Calculated properties

Crystal, System, Method, Remark, Segregation energy relative to a substitutional site in bulk TiSi₂ (negative = favorable segregation) [eV]
P substituting for Ti at the (113) twin boundary in C54 TiSi2, "substituting for Ti 1.0 Å from the boundary plane, one solute atom per 0.72 nm², with a the shortest axis and c the longest", r2SCAN, not checked against measurements; the solute relaxes over 1 Å off that site, -1.40